Simulation summary

formula & space group & theory & DOS(EF) [per eV per atom] \\
\hline
SrCuGa & P-62m & r2SCAN & 0.50 \\